Calculated properties

When Zr2W2C3 (space group R3m) is calculated with DFT (PBEsol), the N(E) within ~0.4 eV of E_F is 0.382 states/eV per atom. We ran DFT (PBEsol) on a neutral Sb vacancy (site 1 of 4) in MnCoSb6 (space group C2/m) (32-atom cell) and found that its N(E) within ~0.4 eV of E_F is 0.521 states/eV per atom, its spin polarisation of the electronic states near the Fermi level is -44.20 %, its total magnetization of the cell is 8.944 μ_B and its max. atomic spin moment m_s is 3.216 μ_B. When a 2D sheet of Ta2PdS3Te3 is calculated with DFT (PBE), the N(E) within ~0.4 eV of E_F is 0.254 states/eV per atom. We ran r2SCAN+rVV10 on In substituting for Zn in C15 ZrZn2 (space group Fd-3m) (1 in 16) (remark: doubtful) and found that its N(E) within ~0.4 eV of E_F is 0.881 states/eV per atom.